Computed values

We ran HSE06+SOC on conduction electrons in ZnAu₂(CN)₈·8H₂O (P1̄, No. 2) and found that its 300 K Seebeck coefficient when doped to 1e+18 carriers per cubic centimeter is -668 μV/K, its 300 K Seebeck coefficient when doped to 1e+19 carriers per cubic centimeter is -470 μV/K, its 300 K Seebeck coefficient when doped to 1e+20 carriers per cubic centimeter is -271 μV/K and its 300 K Seebeck coefficient when doped to 1e+21 carriers per cubic centimeter is -71 μV/K.

When CuTaF₆ (R3̄, No. 148) is calculated with r2SCAN (remark: without LO-TO splitting), the maximum zone-center phonon frequency (no LO-TO splitting) is 644 cm^-1.

We ran r2SCAN on Ba2InTaO6 (Fm-3m) and found that its one-dimensional rms displacement of Ba atoms at 0 K is 0.036 Å, its one-dimensional rms displacement of In atoms at 0 K is 0.030 Å, its one-dimensional rms displacement of Ta atoms at 0 K is 0.026 Å and its one-dimensional rms displacement of O atoms at 0 K is 0.061 Å.

We ran r2SCAN on Ba2WN3 (P-1) and found that its εs is 18.

We ran HSE06+SOC on holes in Ag2SeF6 (C2/m) and found that its 600 K Seebeck coefficient when doped to 1e+18 carriers per cubic centimeter is 684 μV/K, its 600 K Seebeck coefficient when doped to 1e+19 carriers per cubic centimeter is 486 μV/K, its 600 K Seebeck coefficient when doped to 1e+20 carriers per cubic centimeter is 292 μV/K and its 600 K Seebeck coefficient when doped to 1e+21 carriers per cubic centimeter is 126 μV/K.

We ran r2SCAN on Cu₂ScInO₄ (P3̄m1, No. 164) and found that its volume is 13 A^3/atom.

When NbOBr₂ (niobium oxydibromide) (C2, No. 5) (at 300 K) is calculated with r²SCAN+rVV10, the frequency at 50% cumulative lattice thermal conductivity is 58 cm^-1 and the frequency at 90% cumulative lattice thermal conductivity is 546 cm^-1.

When NbAs (niobium monoarsenide) (I4₁md, No. 109) is calculated with r2SCAN, the average linear thermal expansion coefficient at room temperature is 6.5 ×10⁻⁶ K⁻¹, the average linear thermal expansion coefficient between 300 and 1000 K is 7.0 ×10⁻⁶ K⁻¹, the full-QHA average linear expansion coefficient α at room temperature is 6.7 ×10⁻⁶ K⁻¹, the thermodynamic Gruneisen parameter (300 K) is 1.51, the rate of pressure rise with temperature at constant volume at room temperature is 3.3 MPa/K and the volumetric expansion from zero-point vibrations relative to the static lattice is 0.33 % of volume.

When electrons in TmH3 (P-3c1) is calculated with HSE06, the 900 K Seebeck coefficient when doped to 1e+18 carriers per cubic centimeter is 9 μV/K, the 900 K Seebeck coefficient when doped to 1e+19 carriers per cubic centimeter is -65 μV/K and the 900 K Seebeck coefficient when doped to 1e+20 carriers per cubic centimeter is -136 μV/K.

When Ag₃SiP₇ (P2₁/m, No. 11) is calculated with r²SCAN+SOC (remark: The undoped crystal's own electrons and holes change the coefficient by 10 μV/K or more up to 10¹⁸ per cm³ at 600 K and up to 10¹⁹ at 900 K, and the second set's often at heavier doping and lower temperature too. Those values hang on the gap, and on giving electrons and holes the same relaxation time. r2SCAN usually makes a gap too narrow. HSE06 gives these bands a gap of 0.96 eV), the S_undoped(300 K) is -220 μV/K, the S_undoped(600 K) is -110 μV/K and the S_undoped(900 K) is -65 μV/K.

When Na₂BSO₄F₃ (P1̄, No. 2) is calculated with r2SCAN, the maximum phonon frequency is 1291 cm^-1, the frequency of the highest longitudinal optical (LO) mode at the Γ point is 1291 cm^-1, the mean vibrational frequency is 465 cm^-1, the Debye temperature θD from the average phonon frequency is 893 K, the width of the largest phonon bandgap is 179 cm^-1 and the ZPVE is 86.5 meV per atom.

When Y5SbP4 (R-3m) is calculated with PBEsol+SOC, the Drude plasma frequency in the a direction is 3.0 eV and the ħω_p,c is 1.1 eV.

When Cu₃NbSe₃S (R3m, No. 160) (at 600 K) is calculated with r2SCAN, the phonon frequency below which 50% of the heat is carried for a grain size of 100 nm is 46 cm^-1 and the phonon frequency below which 90% of the heat is carried for a grain size of 100 nm is 71 cm^-1.

When CaPtO₃ (Cmcm, No. 63) is calculated with r2SCAN, the % change in a per 1% change in cell volume is 0.28, the relative change in lattice constant b (%) for a volume expansion of 1% is 0.45 and the percentage lattice strain Δc/c at 1% volume dilatation is 0.27.

When Ca(HF₂)₂ (calcium hydrogen difluoride) (Fddd, No. 70) is calculated with r2SCAN, the root mean square displacement (RMSD) of F along the crystallographic a axis at 298 K is 0.110 Å, the rms displacement of F along the b axis at 298 K is 0.129 Å and the root-mean-square displacement of fluorine along the c axis at 298 K is 0.150 Å.

When conduction electrons in Cu₂HgSnTe₃S (Cm, No. 8) is calculated with HSE06+SOC, the 300 K Seebeck coefficient when doped to 1e+18 carriers per cubic centimeter is -278 μV/K, the 300 K Seebeck coefficient when doped to 1e+19 carriers per cubic centimeter is -120 μV/K and the 300 K Seebeck coefficient when doped to 1e+20 carriers per cubic centimeter is -38 μV/K.